Calculated properties

formula & symmetry & system & functional & remark & result \\
\hline
beta-Ga$_2$O$_3$ & C2/m, no. 12 & lithium–sulfur defect pair (Li$_{Ga}$–S$_{O}$), in its lowest form at each charge & DD-r2SCAN & not checked against measurements & lowest principal value of the elastic dipole tensor for q = +2, E$_F$ = E$_{VBM}$ (positive = expansive) 6.0 eV; median eigenvalue of P$_{ij}$ for q = +2 and E$_F$ = E$_v$ (positive = lattice expansion) 14.1 eV; largest principal value of the elastic dipole tensor in charge state +2 with the Fermi level at the VBM (positive for lattice expansion) 30.4 eV \\
solid Fe2(CO)6(Se2) & - & molecular crystal, space group P-1, 2 formula units per primitive cell & rev-vdW-DF2 & this method missed its lab check on differences between like compounds; melting and decomposition are ignored; this method overstates metal-organics' vapor pressures, on average over tenfold; this functional's sublimation energies depend on the pseudopotentials & base-10 logarithm of the vapor pressure in Pa at 0 °C -0.2; base-10 logarithm of the vapor pressure in Pa at 25 °C 1.2; base-10 logarithm of the vapor pressure in Pa at 50 °C 2.3; base-10 logarithm of the vapor pressure in Pa at 100 °C 4.2; temperature at which the vapour pressure of the solid reaches 1 Torr 318 K \\
HBr adsorbed at the bare (100) facet of TaC & - & coverage 0.78 per nm², reacted: split into Br (on Ta) and H (on Ta), 1 Br-H bond opened & r2SCAN+rVV10 & this method missed its lab check & reaction energy for chemisorption from the gas, with reaction at the surface (negative = exothermic) -1.95 eV \\
gaseous BCl(NMe2)2 & - & name: chlorobis(dimethylamino)borane & binary-encounter-Bethe (BEB) theory on Hartree-Fock orbitals with an ωB97M-V threshold & this method missed its lab check & maximum total electron-impact ionization cross section 19.9 Å² \\
(Ca, Ti)-codoped w-AlN with Ca on 8.33% and Ti on 8.33% of cation sites & - & (0001) film at -2% biaxial strain, one quasi-random Al40Ca4Ti4N48 cell, uniform polarization reversal through the layered hexagonal structure & r2SCAN+rVV10 & this method missed its lab check; real films switch at far lower fields & forward intrinsic coercive field (maximum-slope estimate from the switching path) 41.3 MV/cm; backward-switching intrinsic E$_c$, from the steepest gradient of the energy–polarization path 40.0 MV/cm \\
amorphous indium-zinc oxide (5:1 In:Zn) & - & O atom (bonded to 3 In; 3.81 Å from the defect) at an O vacancy holding one H (charge +1; as H on metal; the missing O was bonded to 3 In and 1 Zn; nearest metals In at 1.8 Å, In at 2.0 Å, Zn at 2.2 Å, In at 2.4 Å and In at 3.4 Å) & r2SCAN & such values missed their lab check; a learned potential made the glass; includes a lasting rearrangement of the glass & nuclear quadrupole coupling constant C_Q of ¹⁷O 5.38 MHz; EFG asymmetry parameter η 0.29 \\
4H-SiC & - & magnesium–titanium defect pair (Mg$_{Si}$–Ti$_{Si}$), 4H polytype, charge -1, spin 1/2, on the quasi-cubic site of Si and the quasi-cubic site of Si, about C1 symmetry, nucleus: Si with 4 C at 1.85 to 1.89 Å, 1.85 Å from the atom with the most spin, mean of 2 alike & PBEsol on HSE06 geometries & - & local spin population from Voronoi analysis 0.008 electrons \\
reaction Mo((CH3)3CN)2(N(CH3)2)2(g) + 2 SiH3CH3(g) → MoSi2(s) + 2 (CH3)3CNH2(g) + 2 CH3NCH2(g) + C2H4(g) + 3 H2(g) & - & - & RPBE//rev-vdW-DF2 & this method missed its lab check, putting depositions too far uphill & ΔE$_{rxn}$ (electronic) 0.68 eV; reaction free energy at 200 °C with each gas at 1 bar -2.60 eV; reaction free energy at 300 °C with each gas at 1 bar -3.23 eV; reaction free energy at 400 °C with each gas at 1 bar -3.86 eV \\
bilayer of GaSe-type GaInSe2 (Se-Ga-In-Se from the bottom) on GaSe-type GaInSe2 (Se-In-Ga-Se from the bottom) sliding from AbbA BaaB to AbbA CbbC stacking & - & sites lettered from the bottom, anions in capitals & r2SCAN+rVV10 & not checked against measurements & lattice constant (fixed at the monolayer value) 3.873 Å; magnitude of the electrostatic potential step across a lone GaSe-type GaInSe2 layer on this lattice 0.255 V; interlayer binding energy (in AbbA CbbC stacking) 14.72 meV/Å² \\
bare alpha-Al$_2$O$_3$ (0001) & - & surface Al atom (bonded to 3 O, and to P of the adsorbate; 0.2 Å above the adsorbate-free surface's top heavy atom) beside intact adsorbed PCl3, coverage 0.73 per nm² & r2SCAN ΔSCF on r2SCAN+rVV10 geometries & its lab check passed, but had no case like this; its calibration, in a metal, may not carry over; at best metastable, as a reacted form is lower & BE(Al 2p3/2) relative to E$_{vac}$ of the surface prior to adsorption (single-line experimental calibration) 78.43 eV \\
Ge(110):Cl & - & reaction GeCl2(g) + Cl* → GeCl3* (insertion in a surface bond) at a surface Ge atom, 1.36 nm² cell & transition-state theory on ωB97M-V//r2SCAN+rVV10 with a CCSD(T) cluster correction & not checked against measurements; includes the strain of a crowded layer & log10 of the gas-surface reaction rate in s⁻¹ per free site at a reactant gas pressure of 1 Torr and 300 °C -7.7; log10 of the gas-surface reaction rate in s⁻¹ per free site at a reactant gas pressure of 1 Torr and 400 °C -6.4; log10 of the gas-surface reaction rate in s⁻¹ per free site at a reactant gas pressure of 1 Torr and 500 °C -5.5; log10 of the rate constant in s⁻¹ from the adsorbed state at 300 °C -0.1; log10 of the rate constant in s⁻¹ from the adsorbed state at 400 °C 1.6; log10 of the rate constant in s⁻¹ from the adsorbed state at 500 °C 2.8 \\
amorphous In-Ga oxide (In:Ga = 1:2) & - & Ga atom (bonded to 4 O at 1.82 to 1.92 Å), defect-free, quenched sample 8 & HSE06 on r2SCAN geometries & such values missed their lab check; a learned potential made the glass & gallium-71 quadrupolar coupling C_Q -15.3 MHz \\